Computed values

DD-PBE0 predicts that F on O's site in amorphous InGaZnO4 (at an O site originally bonded to Ga at 1.88 Å, Zn at 2.06 Å, Ga at 2.15 Å, In at 2.18 Å) (remark: a learned potential made the glass; not checked against measurements; one site in one model; may include the glass's own relaxation) has a charge-state transition level (-/+) under the CBM of -0.72 eV.
DFT-r2SCAN predicts that As hopping between interstitial positions in zirconium orthosilicate (ZrSiO₄) (I4₁/amd, No. 141) (path: the lowest for long-range travel along one line, charge -1) (remark: a rival form or path lies close; not checked against measurements) has a migration volume (positive if pressure raises the barrier) of 2.2 Å^3, a rate of change of the diffusion barrier with equibiaxial tensile strain in the (001) plane of -69 meV/% and a strain derivative of the migration barrier for uniaxial stress along [100] (tensile strain positive) of -33 meV/%.
transition-state theory on rev-vdW-DF2//r2SCAN+rVV10 predicts that the reaction MoO2Cl2 → MoO2Cl* + Cl* at a full inhibitor layer of butyltrihydroxysilane (bound by Si(nBu)(OH)3 → SiC4H11O3* + ½ H2; 5.6 per nm²), less one molecule per cell, on TiN (100), bare (lateral cell area 1.78 nm², under 10 Pa of gas) (remark: not checked against measurements; from a constrained structure, not a true saddle; with estimated vibrations) has a common logarithm of the forward reaction rate coefficient (per second, from the adsorbed state) at 400 °C of 5.5.
DD-RSH-CAM gives F replacing O (FO) in low quartz (silicon dioxide) a r_min(F–Si), charge state q = +1 of 1.71 angstrom, a displacement of F from the lattice site in charge state +1 of 0.13 angstrom, a r_min(F–Si), charge state q = -1 of 1.66 angstrom and a displacement of F from the lattice site in charge state -1 of 1.57 angstrom.
transition-state theory on r2SCAN+rVV10 predicts that the reaction Si-Si + NH3 → Si-NH2 + H-Si of one molecule with one Si-Si bond in hydrogenated amorphous silicon, with 10% H (modelled as H12Si108) (at one 2.45 Å bond picked for a low product, with the attacked Si bonded to 1 H and 3 Si, and the leaving Si to 4 Si at angles of 109°, 119° and 122° to the bond) (remark: not checked against measurements; a learned potential made the glass; other bonds change too; may be several orders of magnitude too high; the highest of 2 saddles; includes the molecule's move from another atom, where it may react more easily; no tunnelling or back reaction) has a log₁₀ k (k in s⁻¹, from the reactant complex, 25 °C) of -17.5.
r2SCAN + one-dimensional multiphonon theory with HSE06 coupling gives an interstitial Nb atom (Nbᵢ) in silicon-I (N↑ − N↓ equivalent to 2 μB at q = +1 and 1 μB at q = 0) (remark: from an extrapolated curve; other routes probably dominate; such values missed their lab check badly, and real capture can be far faster) a direct multiphonon electron capture cross-section at 300 K, charge state +1 of 2.2e-19 cm² and a σp (direct multiphonon, 300 K, q = 0) of 3.3e-18 cm².
DFT-r2SCAN gives an interstitial N atom (Nᵢ) in trimolybdenum silicide (Mo₃Si) (Pm-3n, No. 223) (remark: not checked against measurements) a defect formation energy relative to the lowest-energy N site at the Mo-rich limit where a native defect becomes spontaneous of 0.20 eV, a defect formation energy relative to the lowest-energy N site at the Si-rich limit where a native defect becomes spontaneous of 0.13 eV and a relative formation energy of N (most stable site = 0) at chemical potentials midway between the two limits of 0.00 eV.
DFT-r2SCAN gives the fcc Cu(111) / CsCl-type ScAl(110) junction (listed from the bottom up, matched at 20:7 surface cells, strained by up to 0.9%, each crystal's close-packed rows turned from the last one's by 6°) (remark: an idealized interface) a bottom Cu net Bader charge per unit interface area of -6.1 e/nm² and a net Bader charge per area of the upper ScAl of 6.1 e/nm².
rev-vdW-DF2 with spin-orbit coupling gives a 3-layer stack of GaS in AbbA BaaB AbbA stacking (registry given bottom first, anions in caps) (remark: not checked against measurements) a site-averaged electrostatic potential difference φ_2 − φ_1 (layers indexed bottom to top) of 7.6 mV and a site-averaged electrostatic potential difference φ_3 − φ_2 (layers indexed bottom to top) of -7.6 mV.
r2SCAN on r2SCAN+rVV10 geometries predicts that a surface Ru atom (bonded to 9 Ru, and to Cl of the adsorbate; level with the adsorbate-free surface's top heavy atom) beside intact adsorbed SiMe3Cl on bare Ru(0001) (coverage 0.99 per nm²) (remark: at best metastable, as a reacted form is lower) has a ground-state partial charge on Ru from Bader analysis of 0.04 e and a final-state Bader charge of Ru, including the core-hole charge of -0.23 e.
r2SCAN+rVV10 predicts that the removal of one surface atom as CuH(g) on H-covered Cu(100) at a coverage of 23.7 H atoms/nm², starting from the clean surface (simulation cell with a 1.01 nm² cross-section parallel to the surface) (remark: not checked against measurements; a rebuilt layer, which a real surface needn't reach; an upper bound) has a ΔE_removal at the most favorable site found, with any ligands drawn from the surface of 3.48 eV.
B2GP-PLYP-D3(BJ)//ωB97X-D3(BJ) gives gaseous CoMe(CO) (name: carbonyl(methyl)cobalt) (remark: not checked against measurements) a vertical ionization energy of 8.89 eV, an adiabatic ionization potential of 8.36 eV and a vertical first electron affinity of 0.34 eV.
HSE06 on r2SCAN geometries gives a Zn atom (bonded to 4 O; 3.70 Å from the defect) at an O vacancy holding one H (charge +1; as H on metal; the missing O was bonded to 3 In and 1 Ga; nearest metals Ga at 1.8 Å, In at 2.4 Å, In at 2.5 Å, In at 2.5 Å and Ga at 3.6 Å) in amorphous In-Ga-Zn oxide (In:Ga:Zn = 2:1:2) (remark: such values missed their lab check; a learned potential made the glass) an electric quadrupole interaction constant C_Q(⁶⁷Zn) of -26.3 MHz.
RPBE on rescaled rev-vdW-DF2 geometries predicts that the Si-terminated IrSi(011) surface with one Si atom at 1.5 Å depth replaced by Sb (shortest axis b, longest axis c) (remark: the same calculation in rev-vdW-DF2 missed its lab check on pure metals; metastable, as the impurity lies lower away from the site) has a substitution energy E_sub with SbH₃ gas minus 3/2 H₂ as the Sb reservoir and solid Si as the Si reservoir of 0.58 eV.
RPBE predicts that Si substituting for Ru at the coincidence interface of RuAl(110) with Si-terminated 3C-SiC(111) (one solute per 1.64 nm² of interface, lattice-matched at 13:20 surface cells with a 16.1° twist, mismatch strain of 0.8% and -1.3% taken up by SiC) (remark: the same calculation in r2SCAN missed its lab check; an idealized interface, with no sites tried inside the SiC) has a Rice-Wang change in work of separation per solute atom, solute on the RuAl fracture surface (negative if embrittling) of -0.67 eV.
DFT-r2SCAN predicts that wurtzite AlN doped with 33.3% Y on the cation sites ((0001) thin film under +1% biaxial strain, one quasirandom Al₃₂Y₁₆N₄₈ supercell) (remark: the same calculation in r2SCAN+rVV10 missed its lab check) has an in-plane optical dielectric constant (perpendicular to c) of 5.16 and an ε∞ parallel to c of 5.23.
r2SCAN+rVV10 predicts that CH₂ on β-Si₃N₄(0001) with surface coverages of 6.0 NH₂/nm² and 6.0 NH/nm² (molecularly adsorbed at 0.67 per nm²) (remark: at best metastable, as a reacted form is lower in r2SCAN+rVV10) has a d_min(C_ads-N_surf) of 1.54 angstrom and a largest C-H bond length change upon adsorption of 0.020 angstrom.
rev-vdW-DF2 gives the surface step CoHCl* + H* → CoCl* + H₂* on the Al/Co-terminated (110) face of CoAl (remark: this method missed its lab check; the program warned about an electronic state; only an estimate, as no saddle converged; the top lies below the separated reactants or products) an activation energy relative to the separately adsorbed reactants of 1.09 eV.
RPBE//rev-vdW-DF2 gives the reaction MoCp(CO)* → Mo(CO)* + (Cp)* on Mo(111) an energy barrier for the surface reaction from the adsorbed initial state of 0.85 eV.
r2SCAN+rVV10 predicts that the reaction HfCl4 → HfCl3* + Cl* at a full inhibitor layer of butylphosphonic acid (bound by BuPO3H2 + OH* → PC4H10O3* + H2O; 3.3 per nm²), less one molecule per cell, on OH-terminated amorphous HfO₂ (6.7 OH nm⁻²) (cell footprint 1.19 nm²) (remark: an unconfirmed saddle; one patch of a glass that a learned potential made) has a length of the reacting Hf–O bond in the transition-state structure of 2.27 angstrom, a shorter reacting Cl–Hf bond distance at the saddle point of 2.55 angstrom and a longer reacting Cl-Hf distance at the transition state of 3.92 angstrom.
RPBE gives sulfur substituted for aluminum at the coincidence-site-lattice (CSL) interface of Al₃Sc(111) and Ru(0001) (1 solute per 0.87 nm², 3:13 surface unit cell match, twist angle 16.1°, Ru strain 2.7% and 2.7%) (remark: not checked against measurements; an idealized interface, with no sites tried inside the Ru; the two sides sheared, so it depends on the coverage) an E_seg,min (from a substitutional site in bulk Al₃Sc, negative if bound) of -0.85 eV.
PBE0-D3(BJ)//ωB97X-D3(BJ) gives the reaction SeH(NH₂)(g) + e⁻ → Se(NH₂)(g) + H⁻(g) (remark: not checked against measurements) a 0 K thermochemical limit for the reaction of 2.12 eV.
PBEsol at r2SCAN's lattice gives N replacing O (NO) in monoclinic zirconium oxide (P2₁/c, No. 14) (charge +4, at a 3-fold site of O, C1 symmetry, local vibrational mode: the highest of 2) (remark: its lab check passed, but had no case like this) an ω_harm of 1100 cm⁻¹.
PBEsol ΔSCF on r2SCAN+rVV10 geometries gives an N atom (bonded to 2 C and Si, and to Ir of the surface) of intact adsorbed SiMe3(NMe2) on pristine Ir(111) (θ = 0.98 nm⁻²) (remark: not checked against measurements) a N 1s binding energy plus the adsorbate-free surface's work function, minus the 1s binding energy of N bonded to 2 C and one Si in gas-phase Me3SiNMe2 of 0.96 eV.
HSE06 on r2SCAN geometries gives Si₃Ge:Sn (P-4m2, 12.5% of Ge sites, [Sn] = 1.5×10²¹ cm⁻³) (atomically ordered alloy, neutral dopants on a regular lattice, r2SCAN cell of the dopant-free crystal, SOC off) (remark: this method missed its lab check) a computed energy gap change due to doping, between the band edges of host character of -0.075 eV.
scalar-relativistic r2SCAN predicts that the isolated neutral Mn–Ga diatomic system (lowest-energy electronic state found) has a HOMO energy at 1.2 Å of -3.72 eV, a HOMO energy at 1.3 Å of -4.07 eV, a HOMO energy at 1.4 Å of -4.18 eV, a HOMO energy at 1.5 Å of -4.31 eV, a HOMO energy at 1.6 Å of -4.45 eV and a HOMO energy at 1.8 Å of -4.40 eV.
r2SCAN+rVV10//rev-vdW-DF2 predicts that Ti(CH₃NCH₂)* → Ti* + CH₃NCH₂* on the Si/Ti-terminated (0001) surface of Ti₅Si₃ (remark: the same calculation in rev-vdW-DF2 missed its lab check; run without spin, with rev-vdW-DF2's change with spin added) has an energy barrier for the surface reaction from the adsorbed initial state of 0.71 eV.
HSE06 on r2SCAN geometries gives an In atom (neighbours O at 2.05, 2.11, 2.14, 2.23 and 2.26 Å; nearest metal In at 3.14 Å; 2.35 Å from the defect) at an O vacancy (charge +1; the missing O was bonded to 4 In; nearest metals In at 2.2 Å, In at 2.2 Å, In at 2.3 Å, In at 2.7 Å and In at 3.8 Å) in amorphous oxide with a metal composition of In:Ga:Zn = 4:1:1 (remark: not checked against measurements; a learned potential made the glass; it may ionize in a larger cell; this method's Ga and In couplings were 30 to 70% too small in two measured radicals; the isotropic part lacks core polarization; this form is never the stable one in HSE06) a ¹¹⁵In isotropic hyperfine coupling constant of 387 MHz, a weakest principal hyperfine coupling to the indium-115 nucleus of 374 MHz, a principal value of A(¹¹⁵In) with the second-largest magnitude of 375 MHz and a ¹¹⁵In HFCC (largest-magnitude principal component) of 411 MHz.
ωB97M-V//ωB97X-D3(BJ) gives the gas-phase oxidative addition WCp2 + H2O → WHCp2(OH) (remark: this method missed its lab check on activation energies; strong spin-orbit coupling is left out) an enthalpy of activation at 298 K (triplet pathway, from separated reactants) of 131.4 kJ/mol.
ωB97M(2)//PBE0-D3(BJ) gives the gas-phase reaction In(Me-amd) → In + Me-amd (Me-amd: N,N'-dimethylacetamidinato) (remark: not checked against measurements; spin-orbit coupling is treated only roughly) a bond dissociation energy at 298 K (as an enthalpy) of 320.9 kJ/mol.
rev-vdW-DF2 gives dissociation of adsorbed CH₃CHCH₃ into CH₃CHCH₂* and H* on Si-terminated C54 TiSi₂(111) (remark: not checked against measurements) a reaction energy with each species adsorbed separately of 0.40 eV.
DFT-HSE06 gives Zr replacing Li (ZrLi) in LiNbO3-type lithium tantalate a r_min(Zr–O), charge state q = +3 of 2.03 angstrom, a displacement of Zr from the lattice site in charge state +3 of 0.05 angstrom, a r_min(Zr–O), charge state q = +1 of 2.10 angstrom and a displacement of Zr from the lattice site in charge state +1 of 0.27 angstrom.